RhAl [Pm-3m], solute La atoms, rich limits set by the pure elements or spontaneous vacancies, ignoring other compounds; optB86b-vdW on r2SCAN geometries (remark: the same calculation in r2SCAN missed its lab check; may not be converged with the cell's size; this route is in doubt); equilibrium activation energy of diffusion by Rh vacancies, from its most stable site (Rh-rich): 8.83 eV; equilibrium activation energy of diffusion by Rh vacancies, from its most stable site (Al-rich): 3.64 eV